Computed values

formula; system; functional; remark; result
surface reaction TiI4* + SiI3* ⟶ TiI3* + SiI4* on the Si-terminated C54-TiSi2(111) slab; -; RPBE//rev-vdW-DF2; this method puts whole depositions too far uphill; reaction energy relative to isolated adsorbed species, without coadsorbate interactions 0.42 eV
monoclinic HfO2(-111), hydroxylated (2.3 nm⁻² terminal OH, 2.3 nm⁻² bridging OH, 2.3 nm⁻² H2O); etch step *Hf + *OH + HCl(g) → *Hf-Cl + H2O(g) (HCl turning OH into H2O), 1.31 nm² surface cell; r²SCAN+rVV10; not checked against measurements; "energy change of reaction, separated reactants to products after desorption -0.42 eV; reaction energy to the adsorbed products, referenced to the separated reactants, excluding desorption -1.59 eV; E_des(product) 1.17 eV"
dissociation of adsorbed H2 into 2 H adatoms on the Al-terminated RuAl(100) surface; -; RPBE//rev-vdW-DF2; not checked against measurements; reaction energy relative to isolated adsorbed species, without coadsorbate interactions -0.33 eV
cyclo[CH2CH2CHCHCH]* → CpH* + H* on Ir(211); -; rev-vdW-DF2; not checked against measurements; reaction energy relative to isolated adsorbed species, without coadsorbate interactions -0.79 eV
reaction Mo(N(CH3)2)4* + H* → Mo(N(CH3)2)3* + HN(CH3)2* on Mo(321); -; rev-vdW-DF2; this method puts whole depositions too far uphill; reaction energy relative to isolated adsorbed species, without coadsorbate interactions -1.05 eV
reaction Ru(Me-amd)2* + O* → Ru(CH3NC(CH3)NCH2)(Me-amd)* + OH* on Ru(10-11); Me-amd: N,N'-dimethylacetamidinate; r²SCAN+rVV10//rev-vdW-DF2; this method puts whole depositions too far uphill; reaction energy relative to isolated adsorbed species, without coadsorbate interactions 0.16 eV
the reaction SiHF* → SiH* + F* on Si-terminated TaSi2(10-12); -; rev-vdW-DF2; "not checked against measurements; the surface itself rearranges"; reaction energy relative to isolated adsorbed species, without coadsorbate interactions 0.04 eV
amorphous Ta2O5 with 4.7 OH per nm²; "reaction [C2H5O]* + Hf(NMe2)4 → NMe2* + [C2H5O]Hf(NMe2)3 (Hf(NMe2)4 = tetrakis(dimethylamido)hafnium) at a full inhibitor layer of ethanol (bound by EtOH + OH* → C2H5O* + H2O; 4.7 per nm²), less one molecule per cell,, 1.27 nm² cell"; optB88-vdW//r²SCAN+rVV10; "not checked against measurements; one patch of a glass that a learned potential made; the slab has a lower form"; ΔEr for non-interacting reactants going to non-interacting products -0.14 eV
methylated amorphous SiO2 (a model of SiOCH), with 2.8 Si-CH3 and 1.4 OH per nm²; reaction AsH3 → AsH2* + H* (with the H going to the surface's O, opening one of the surface's Si-O bonds), 1.45 nm² cell; r²SCAN+rVV10; "not checked against measurements; one patch of a glass that a learned potential made; the slab may have a lower form"; energy of the adsorbed products relative to the separated reactants 1.37 eV
reaction (MeCp)* + O* → cyclo[C(CH2)CHCHCHCH]* + OH* on Pt(111); -; optB88-vdW//rev-vdW-DF2; not checked against measurements; reaction energy relative to isolated adsorbed species, without coadsorbate interactions -0.28 eV
reaction Hf(N(CH3)2)2(NH)* → Hf(N(CH3)2)2N* + H* on Hf/N-terminated HfN(100); -; RPBE//rev-vdW-DF2; "this method puts whole depositions too far uphill; the program warned about an electronic state"; reaction energy relative to isolated adsorbed species, without coadsorbate interactions -0.17 eV
otherwise clean AlN(11-20); "reaction NH2* → NH* + H* (decomposition of an adsorbed fragment; the group's H moves to a surface N atom that is three or more bonds from its site, and its N atom bonds to a surface Al atom that is two bonds from its site) at two bonded surface atoms (Al-NH2 and N-H), 1.07 nm² supercell"; r²SCAN+rVV10; not checked against measurements; reaction energy 1.61 eV